Crystal; System; Functional; Remark; Passivation reaction energy (negative if exothermic) exchanging atoms with grey As and Si (Fermi level at mid-gap of Si0.5Ge0.5) [eV]
Si dangling bond (backed by one Ge, one O and one Si) with As in place of the Si near the interface of HfO2/SiO2 on Si0.5Ge0.5(001) strained to Si; 0.6 Å into the Si0.5Ge0.5 from interface 1, its upper (001) face against SiO2; HISS; "one site in one model; not checked against measurements"; -0.05